Compound & Space group & Case & Functional & Remark & Result \\
\hline
GeSiCSn & R3m & - & GGA-PBEsol & - & density of states within about 0.2 eV of the Fermi level 0.231 states/eV per atom \\
ordered Hf$_{0.5}$Zr$_{0.5}$SnSe$_4$ & C2 & -1% biaxial strain parallel to (010) & r²SCAN & doubtful & hole mass (harmonic mean over directions) 0.688 m_e \\